Simulation summary

## BaPd₂Si (P6₃/mmc)
DFT (PBEsol) results
density of states within about 0.2 eV of the Fermi level: 0.615 states/eV per atom

## Re₂SSeTe₂ (P3m1), on the lattice of W2SSeTe2
DFT-LDA results
density of states within about 0.2 eV of the Fermi level: 0.866 states/eV per atom

## WIr (Cmmm), +3% shear strain between [001] and [100]
r2SCAN+rVV10 results
computed band gap: 0.00 eV

## SnTaSTe₃ (P3m1)
HSEsol results
density of states within about 0.2 eV of the Fermi level: 0.603 states/eV per atom

## WSn2 (Fddd)
r2SCAN meta-GGA results
density of states within about 0.4 eV of the Fermi level: 0.406 states/eV per atom

## Zr₂IrRu₃ (R3̄m)
N12 results
density of states within about 0.2 eV of the Fermi level: 1.142 states/eV per atom

## Pt₁₂CuNi₂ (I4/m)
DFT (PBEsol) results
volume: 14.2 Å³ per atom

## MgZnS₂ (Pmc2₁)
TASK results
hole mass (harmonic mean over directions): 0.724 m_e

## TaNb6WC4 (P3m1), +1% biaxial strain in the (0001) plane
r2SCAN meta-GGA results
density of states within about 0.4 eV of the Fermi level: 0.390 states/eV per atom
energy relative to the unstrained cell: 4.435 meV/atom
mean in-plane stress, positive in tension: 5.014 GPa

## YCo2As2 (I4/mmm)
DFT-LDA results
remark: without LO-TO splitting
highest zone-center phonon: 307 cm⁻¹

## OsCuO₃ (R3̄)
optPBE-vdW results
remark: doubtful: it relaxed to a cell whose proportions differ from the given one's by over 8%
density of states within about 0.2 eV of the Fermi level: 0.750 states/eV per atom

## RuPt₄NiSi₄ (Amm2), +1% uniaxial strain along [100]
DFT (PBEsol) results
density of states within about 0.2 eV of the Fermi level: 0.468 states/eV per atom
energy relative to the unstrained cell: 0.807 meV/atom
uniaxial stress, positive in tension: 1.839 GPa

## GeH4 (I-43m), at 1 GPa
mBEEF results
remark: doubtful
electron effective mass: 1.02 electron masses

## NaLi₃Ta₄O₁₂ (Im3̄)
DFT (PBEsol) results
lowest optical phonon at the zone centre (negative if imaginary): 62.45 cm⁻¹
mean electronic relative permittivity: 5.526
long-wavelength refractive index (mean over directions): 2.351
birefringence (extraordinary less ordinary index): 0.000

## Zn₃FeS₄ (I4̄2m)
HSE06 hybrid DFT results
remark: doubtful: it includes the strain energy of another functional's geometry
formation energy: -0.91 eV per atom

## BaLa₂Ir (R3̄m)
r2SCAN meta-GGA results
volume: 41.4 Å³ per atom

## NiVO₄ (Imma), +2.4% biaxial strain in the (001) plane
r2SCAN meta-GGA results
longest distance from Ni to its first shell of neighbours: 2.064 Å
strain normal to the (001) plane: -1.181 %

## wurtzite cadmium(II) oxide
DFT (PBEsol) results
density: 6.543 g/cm³
mean distance to the nearest neighbour: 2.192 Å
lattice constant a: 3.637 Å
lattice constant c: 5.688 Å
mean distance from the Cd site to its 4 nearest neighbours: 2.198 Å
experimental value: CdO (Fm-3m): density 8.11 g/cm³ (crystalline)

## stannous bromide (Pnma)
GW (G0W0 from r2SCAN) results
computed smallest direct gap: 3.606 eV
experimental value: band gap 3.4 eV

## ZrTi3B2 (P1), P1 order with 41% unlike pairs
HISS results
computed band gap: 0.00 eV

## Ir₃CuN (Pm3̄m)
rSCAN results
computed band gap: 0.00 eV

## Mn₂Rh₃Sb (P3̄m1), +1.5% biaxial strain in the (0001) plane
DFT (PBEsol) results
strain normal to the (0001) plane: -1.040 %

## Nb3Fe2Cu (P4/mmm)
DFT (PBEsol) results
volume: 14.2 Å³ per atom

## Tl₃TeO₃F₃ (R3)
r2SCAN meta-GGA results
hole mass (harmonic mean over directions): 4.118 m_e
median energy of the optical transitions: 7.014 eV

## Pb₆Cd₄Se₄TeS₅ (Pm)
r2SCAN meta-GGA results
volume: 25.9 Å³ per atom

## Cd₂Zn₄S₅Te (P3), -4.5% biaxial strain in the (0001) plane, other dimensions held
GW (G0W0 from HSE06) results
computed band gap: 3.22 eV

## double perovskite strontium nickel tungstate (I4/m), +1% uniaxial strain along [001]
r2SCAN meta-GGA results
remark: doubtful
electron effective mass: 0.89 electron masses

## Y₃PSb₂ (P3̄m1), +1.5% biaxial strain in the (0001) plane, other dimensions held
HSE06 hybrid DFT results
density of states within about 0.2 eV of the Fermi level: 0.099 states/eV per atom
energy relative to the unstrained cell: 5.667 meV/atom
mean in-plane stress, positive in tension: 2.213 GPa

## CaPd₆Bi (Cmmm)
DFT (PBEsol) results
density of states within about 0.4 eV of the Fermi level: 0.531 states/eV per atom

## Hf₂GeSiO₈ (P4̄m2), +1% biaxial strain in the (001) plane
PET-MAD-S 1.6+D3(BJ) (machine-learned potential) results
energy relative to the unstrained cell: 2.012 meV/atom
mean in-plane stress, positive in tension: 2.732 GPa

## CaCuBi (P6₃/mmc)
SOGGA results
formation energy: -0.47 eV per atom

## cubic perovskite potassium niobium oxide, at 4 GPa
HSE06 hybrid DFT results
lattice constant a: 3.956 Å
density: 4.828 g/cm³
mean distance to the nearest neighbour: 2.142 Å
shortest distance from K to its first shell of neighbours: 2.797 Å
longest distance from K to its first shell of neighbours: 2.797 Å
change in volume: -1.881 %
experimental value: KNbO3 (E2_1 (perovskite type), Pm-3m) at ambient pressure: a = 4.02 Å; KNbO3 (cubic perovskite, Pm-3m) at ambient pressure: density 4.634 g/cm³ (calculated from crystal structure)